Calculated properties

the reaction MoO2Cl2* + SiH3* → MoO2Cl* + SiH3Cl* on Mo(110) by optB88-vdW//rev-vdW-DF2 (remark: this method puts whole depositions too far uphill) => reaction energy E_rxn, non-interacting separate adsorbates 0.60 eV
gas-phase reaction Pd(Me-amd)2 + H2O → Pd(OH)(Me-amd) + HMe-amd, Me-amd: N,N'-dimethylacetamidinato by transition-state theory on r2SCAN-D4//PBE0-D3(BJ) (remark: not checked against measurements; the saddle lies below the separated products; the barrier from the reactants' complex may be much higher) => log10(k_obs/s⁻¹) under pseudo-first-order conditions, 100 Pa co-reactant, 200 °C -4.7, log10(k_obs/s⁻¹) under pseudo-first-order conditions, 100 Pa co-reactant, 300 °C -2.1, log10(k_obs/s⁻¹) under pseudo-first-order conditions, 100 Pa co-reactant, 400 °C -0.3
bare Ru(0001), reaction [C3H8N]* + HfCp(NMe2)3 → NMe2* + [C3H8N]Hf(C5H5)(NMe2)2* (HfCp(NMe2)3 = (cyclopentadienyl)tris(dimethylamido)hafnium) at a full inhibitor layer of trimethylamine (bound by NMe3 → C3H8N* + ½ H2; 3.2 per nm²), less one molecule per cell,, 1.57 nm² cell, gas at 10 Pa by transition-state theory on optB88-vdW//r2SCAN+rVV10 (remark: not checked against measurements; a product has no bond to the surface, and might desorb; an unconfirmed saddle; the product can fall back, so it assumes a further step that takes 1 s; with estimated vibrations) => base-10 logarithm of the per-site net rate in s⁻¹ at 150 °C, assuming no competing reactions -15.4, base-10 logarithm of the per-site net rate in s⁻¹ at 250 °C, assuming no competing reactions -16.1, base-10 logarithm of the per-site net rate in s⁻¹ at 350 °C, assuming no competing reactions -16.8
wurtzite AlN(0001) film sandwiched between Ti-terminated TiC(111) electrodes under short-circuit conditions, 8 cation layers, rock-salt TiC strained to match the film, abrupt interfaces, single domain, layers numbered along the polarization direction by r2SCAN+rVV10 (remark: not checked against measurements) => out-of-plane polar displacement of cations relative to anions in cation layer 7 0.60 Å, out-of-plane polar displacement of cations relative to anions in cation layer 8 0.64 Å